DFT-r2SCAN gives P_Al substitutional defect at the coincidence-site interface of Al3Sc(111) and N-terminated WC-structured TaN(0001) (0.87 nm² of interface per solute atom, surface cell ratio 1:4, relative rotation 0°, residual TaN strain -1.6% / -1.6%) (remark: not checked against measurements; an idealized interface, with no sites tried inside the TaN) a segregation energy from a substitutional site in bulk Al3Sc (negative if bound) (most stable site) of -0.25 eV. DFT-r2SCAN gives Ag substituting for Al at the Σ5 (310)[001] symmetric tilt grain boundary in L12 Al3Sc (substituting on the most open Al site, one solute atom per 1.06 nm²) (remark: not checked against measurements) a segregation energy from a substitutional site in bulk Al3Sc (negative if bound) of -0.10 eV. DFT-r2SCAN gives Co replacing Sc at the coincidence interface between Al3Sc(111) and Ru(0001) (on the most compressed Sc site, 1 solute/0.87 nm², 3:13 surface cells, twisted by 16.1°, Ru strained by 2.7% and 2.7% in plane) (remark: not checked against measurements; an idealized interface, with no sites tried inside the Ru) a segregation energy from a substitutional site in bulk Al3Sc (negative if bound) of -1.01 eV.